First-principles data

bilayer SbAsO₄
functional: r2SCAN+rVV10
work of separation W_sep: 0.435 J/m2
tangential stiffness: 37.8 GPa/nm
spacing between the closest atomic planes of the two layers: 1.94 angstrom

BaCu₂Se₂(001)/CaIn₂P₂(101̄2) stack
functional: r2SCAN+rVV10
W_sep: 1.75 J/m2
shortest nearest-neighbor distance across the interface: 2.22 angstrom
interfacial dipole energy: 0.343 eV

LaMg(111)/Ti₂AlC(0001) stack
functional: r2SCAN+rVV10
W_sep: 2.43 J/m2
shortest nearest-neighbor distance across the interface: 2.48 angstrom
Φ(LaMg) − Φ(Ti₂AlC): -2.40 eV

PdTe(101̄0)/ferroelectric orthorhombic ZrO₂(110) stack
functional: r2SCAN+rVV10
remark: this method failed a lab check: work of separation
W_sep: 0.580 J/m2

TiTe₂(0001)/cubic La₂O₃(110) stack
functional: r2SCAN+rVV10
remark: this method failed a lab check: work of separation
W_sep: 0.388 J/m2

SrMg₂N₂(101̄1)/WSe₂(0001) stack, coincidence cell 2
functional: r2SCAN+rVV10
W_sep: 0.473 J/m2
shortest nearest-neighbor distance across the interface: 2.86 angstrom
interfacial dipole energy: -0.978 eV

AlGaN₂(010) [wurtzite (10-10)]/hexagonal GaN(101̄0) stack
functional: r2SCAN+rVV10
W_sep: 4.11 J/m2
shortest nearest-neighbor distance across the interface: 1.94 angstrom
interfacial dipole energy: -0.120 eV

Na(110)/Ni₃C(112̄3) stack
functional: r2SCAN+rVV10
W_sep: 1.66 J/m2
shortest nearest-neighbor distance across the interface: 2.49 angstrom
Φ(Na) − Φ(Ni₃C): -2.47 eV

Pt₂Ge(101̄0)/AlB2-type YSi₂(112̄0) stack
functional: r2SCAN+rVV10
W_sep: 2.84 J/m2
shortest nearest-neighbor distance across the interface: 2.28 angstrom
Φ(Pt₂Ge) − Φ(YSi₂): 1.36 eV

NbSe₂(0001)/Cu(100) stack, coincidence cell 3
functional: r2SCAN+rVV10
W_sep: 1.61 J/m2
shortest nearest-neighbor distance across the interface: 2.38 angstrom
Φ(NbSe₂) − Φ(Cu): 1.21 eV

Amm2 BaTiO3(010) on I-42d ZnSiAs2(101), fit 2
functional: r2SCAN+rVV10
W_sep: 0.717 J/m2
shortest nearest-neighbor distance across the interface: 1.94 angstrom
interfacial dipole energy: -0.975 eV

CaO(100)/Rb₂Se(111) stack
functional: r2SCAN+rVV10
W_sep: 0.239 J/m2
shortest nearest-neighbor distance across the interface: 2.96 angstrom
interfacial dipole energy: 0.870 eV

Li(100)/VH₂(111) stack
functional: r2SCAN+rVV10
W_sep: 1.26 J/m2
shortest nearest-neighbor distance across the interface: 2.09 angstrom
Φ(Li) − Φ(VH₂): -1.59 eV

Yb(100)/Ca(100) stack
functional: r2SCAN+rVV10
W_sep: 1.24 J/m2
shortest nearest-neighbor distance across the interface: 3.78 angstrom
Φ(Yb) − Φ(Ca): -0.136 eV

TiIr₃(111)/monoclinic MoO₂(101̄) stack, coincidence cell 2
functional: r2SCAN+rVV10
W_sep: 2.87 J/m2
shortest nearest-neighbor distance across the interface: 1.87 angstrom
Φ(TiIr₃) − Φ(MoO₂): 0.177 eV

MoO₃(100)/SnSb₂Te₄(0001) stack
functional: r2SCAN+rVV10
W_sep: 0.359 J/m2
shortest nearest-neighbor distance across the interface: 3.16 angstrom
interfacial dipole energy: 2.12 eV